## (0001) surface of β-Si3N4 bearing 6.0 NH2 and 6.0 NH per square nanometer, gain peak (mostly the N-H stretch of hydrogen-bonded NH bonded to two Si) in the infrared difference spectrum (after less before, reacting groups only, field normal to the surface, 20 cm-1 line width) of the step N-H* + SiMe3Cl → N-SiMe3* + HCl, cell covering 1.5 square nanometres
r2SCAN+rVV10 results
remark: such values missed their lab check in r2SCAN+rVV10; the product may have lower forms
ω_harm: 3272 cm^-1

## a single Ru adatom on monolayer WSe2
HSE06//r2SCAN+rVV10 results
remark: the same calculation in r2SCAN+rVV10 missed its lab check on barriers
E_a for hopping along the fast-diffusion direction: 0.739 eV